First-principles data

WC predicts that Re₃Nb [Cmmm, no. 65] has an E_f of 0.09 eV/atom.
PET-OMat-S (machine-learned potential) predicts that SnAlZn₅Ag [R3m, no. 160] has an E_f of 0.08 eV/atom.
PET-MAD-S 1.6 (machine-learned potential) gives TaPI [P-6m2, no. 187] (ordered P-6m2 structure with 35% unlike-atom pairs) (remark: doubtful: it includes the strain energy of another functional's geometry) an E_f of -0.27 eV/atom.
DFT (PBEsol) predicts that CsRbCa2I6 [P4/mmm] has an E_f of -1.76 eV/atom.
DFT (PBEsol) predicts that Fe3S4 [Fd-3m] has an E_f of -0.49 eV/atom.
DFT (PBEsol) predicts that Cu5Co3 [P-6m2] has an E_f of 0.45 eV/atom.
DFT (PBEsol) predicts that Al₃NPAs [Imm2, no. 44] has an E_f of -0.58 eV/atom.
DFT (PBE) predicts that HfTiNbWN4 [P2/m] (remark: doubtful: it includes the strain energy of another functional's geometry) has an E_f of -1.05 eV/atom.
DFT (r2SCAN) gives PtCu2Al [R-3m] (remark: doubtful: it includes the strain energy of another functional's geometry) an E_f of -0.47 eV/atom.
PET-OMAD-S (machine-learned potential) gives InGaSb2 [Cm] an E_f of -0.09 eV/atom.
DFT (PBE) predicts that AlTa₆Sb [Pm-3, no. 200] has an E_f of -0.10 eV/atom.
DFT (PBEsol) gives Ta4CN3 [P-3m1] an E_f of -0.99 eV/atom.
r2SCAN+rVV10 gives AlGaO3 [Pnma] an E_f of -2.61 eV/atom.
LAK gives NbPb₂ScO₆ [P4/mmm, no. 123] (remark: doubtful: it includes the strain energy of another functional's geometry) an E_f of -2.54 eV/atom.
DFT (r2SCAN) predicts that MnAlSr₂O₅F [Pmmm, no. 47] (remark: not the ground state; doubtful: it includes the strain energy of another functional's geometry) has an E_f of -3.05 eV/atom.
DFT (LDA) predicts that Mo₂W₂GeSi₇ [Pm, no. 6] (remark: doubtful: it includes the strain energy of another functional's geometry) has an E_f of -0.45 eV/atom.
DFT (LDA) predicts that Al₂BiLaO₆ [P4₂/mcm, no. 132] has an E_f of -3.14 eV/atom.
PET-OMat-S (machine-learned potential) predicts that GeSc2Se2Te2 [Imm2] has an E_f of -0.97 eV/atom.
DFT (PBE) gives In2PbP2 [Cmcm] an E_f of 0.02 eV/atom.
LAK gives WVC₂ [Pmm2, no. 25] an E_f of -0.08 eV/atom.
In the lab, AgSbTe2 (Fm-3m) shows a formation enthalpy of -44.5 kJ/mol (298 K, EMF). DFT (LDA) predicts that L11 silver antimony ditelluride (remark: doubtful: it includes the strain energy of another functional's geometry) has an E_f of -0.07 eV/atom.
DFT (PBEsol) gives SnSi₇C₈ [P3m1, no. 156] (remark: doubtful: it includes the strain energy of another functional's geometry) an E_f of -0.03 eV/atom.
DFT (PBE) gives Nb₂LiNaS₆ [R3, no. 146] an E_f of -0.90 eV/atom.
MACE-MPA-0 (machine-learned potential) predicts that Cu₄YLi [F-43m, no. 216] has an E_f of -0.19 eV/atom.